When one impact of a neutral 50 eV Ar atom on H-terminated Si(111) with 5.2 H per nm² replaced by F (incident along the normal, aimed at a point 0.1 Å from the highest Si atom, on a line that passes 0.10 Å from H 1.5 Å above the top and 0.10 Å from Si at the top, slab at 0 K, at the moment of the greatest force on the projectile) is calculated with r²SCAN molecular dynamics (remark: one trajectory, not a mean), the force experienced by the projectile is 28.0 eV/Å, the distance r from the incident particle to the nearest H atom is 1.12 Å, the projectile depth d below the host's uppermost atom (d < 0 above it) is -2.04 Å and the kinetic energy carried by the projectile is 34.65 eV.
We ran r²SCAN molecular dynamics on one impact of a neutral 5 eV F atom on rearranged form of amorphous SiO2 with F (incident along the normal, on a line that passes 0.56 Å from F 1.4 Å below the top and 0.92 Å from Si 2.3 Å below the top, slab at 0 K, at the moment of the greatest force on the projectile) (remark: one trajectory, not a mean; a learned potential made the glass) and found that its force experienced by the projectile is 11.9 eV/Å, its distance r from the incident particle to the nearest F atom is 1.49 Å, its projectile depth d below the host's uppermost atom (d < 0 above it) is 0.11 Å and its kinetic energy carried by the projectile is 1.99 eV.
We ran r²SCAN molecular dynamics on one impact of a neutral 25 eV Ar atom on fluorinated monoclinic HfO2(-111), with 18.3 F per nm², after adding 3.1 HF per nm² (incident along the normal, on a line that passes 1.60 Å from F 2.5 Å below the top and 0.76 Å from F 3.6 Å below the top, slab at 0 K, at the moment of the greatest force on the projectile) (remark: one trajectory, not a mean) and found that its force experienced by the projectile is 22.8 eV/Å, its distance r from the incident particle to the nearest F atom is 1.63 Å and its projectile depth d below the host's uppermost atom (d < 0 above it) is 2.41 Å.